Computed values

[PBEsol (partly with r2SCAN force constants) + T-matrix and Boltzmann transport] 3C-SiC [F-43m], V_C, charge +2, no free-carrier scattering, 1e20 defects/cm³ (remark: the same calculation in r2SCAN missed its lab check on dopants that give free carriers; the defect's scattering is probably a little low; may not be converged in the phonon mesh; from a small supercell, whose images affect the defect strongly; a lower structure may have been missed; this charge state may not be the stable one): lattice thermal conductivity at 300 K with a boundary scattering length of 20 nm = 28.6 W/m-K, lattice thermal conductivity at 300 K with a boundary scattering length of 100 nm = 59.0 W/m-K, lattice thermal conductivity at 300 K with a boundary scattering length of 1000 nm = 99.1 W/m-K